Calculated properties

| Compound | Space group | Functional | Energy relative to the P1 structure [meV/atom] |
|---|---|---|---|
| SiO2 | P6222 | BLYP+D3(BJ) | -81.46 |